Calculated properties

| compound | case | functional | remark | result |
|---|---|---|---|---|
| a-In-Zn-O (cation ratio In:Zn = 1:2) | Zn atom (bonded to 4 O; to 5 O without the defect; 2.43 Å from the defect) at an O vacancy with one H 2.4 Å away (charge -1; as H on metal; the missing O was bonded to 2 In and 2 Zn; the metals nearest to the vacant site are In at 1.8 Å, Zn at 2.2 Å, In at 2.4 Å, Zn at 2.4 Å and Zn at 3.5 Å) | r2SCAN | such values missed their lab check; a learned potential made the glass; it may ionize in a larger cell; metals trap two of the electrons, and in HSE06 such forms are almost never as stable as charge +1 | electric quadrupole interaction constant C_Q(⁶⁷Zn) -26.0 MHz; electric field gradient asymmetry parameter 0.05 |
| a-In-Zn-O (cation ratio In:Zn = 1:5) | Zn atom (neighbours O at 1.94, 1.95 and 2.02 Å; H at 1.77 Å; nearest metal Zn at 2.70 Å; 1.77 Å from the defect) at an O vacancy holding one H (charge +1; as H on metal; the missing O was bonded to 4 Zn; nearest metals Zn at 1.9 Å, Zn at 1.9 Å, Zn at 2.1 Å, Zn at 2.6 Å and Zn at 3.2 Å) | r2SCAN | such values missed their lab check; a learned potential made the glass | electric quadrupole interaction constant C_Q(⁶⁷Zn) 19.9 MHz; electric field gradient asymmetry parameter 0.06 |
| a-Ga-Zn-O (cation ratio Ga:Zn = 1:5) | Zn atom (bonded to 3 O and 1 H; to 4 O without the defect; 1.76 Å from the defect) at an O vacancy holding one H (charge +1; as H on metal; the missing O was bonded to 1 Ga and 3 Zn; nearest metals Ga at 1.8 Å, Zn at 2.1 Å, Zn at 2.6 Å, Zn at 2.8 Å and Ga at 3.2 Å) | HSE06 on r2SCAN geometries | such values missed their lab check; a learned potential made the glass | electric quadrupole interaction constant C_Q(⁶⁷Zn) 24.5 MHz |
| a-InGaZnO (In:Ga:Zn = 1:3:6) | Zn atom (with a share of the trapped electrons; neighbours O at 1.97, 2.06 and 2.17 Å; nearest metal Zn at 2.51 Å; 3.75 Å from the defect) at interstitial H (charge -1; as a hydroxyl; nearest metals Zn at 2.3 Å, Zn at 2.3 Å, Zn at 2.6 Å, Zn at 2.7 Å and In at 2.8 Å) | r2SCAN | such values missed their lab check; a learned potential made the glass; metals trap two of the electrons, and in HSE06 such forms are almost never as stable as charge +1; the sign means little, as η is near 1 | electric quadrupole interaction constant C_Q(⁶⁷Zn) 26.6 MHz; electric field gradient asymmetry parameter 0.89 |
| amorphous Ga-Zn oxide (Ga:Zn = 1:1) | Zn atom (bonded to 4 O; 2.35 Å from the defect) at interstitial H (charge -1; as H on metal; nearest metals Zn at 1.7 Å, Zn at 1.8 Å, Zn at 2.3 Å, Zn at 2.4 Å and Zn at 2.7 Å) | LAK on r2SCAN geometries | such values missed their lab check; a learned potential made the glass; usually not the lowest form at this charge; includes a lasting rearrangement of the glass | electric quadrupole interaction constant C_Q(⁶⁷Zn) 26.1 MHz |
| a-Ga-Zn-O (cation ratio Ga:Zn = 2:1) | Zn atom (bonded to 4 O; 3.36 Å from the defect) at interstitial H (charge -1; as a hydroxyl; nearest metals Zn at 2.3 Å, Ga at 2.5 Å, Ga at 3.1 Å, Zn at 3.4 Å and Ga at 3.4 Å) | LAK on r2SCAN geometries | such values missed their lab check; a learned potential made the glass; metals trap two of the electrons | electric quadrupole interaction constant C_Q(⁶⁷Zn) -23.9 MHz |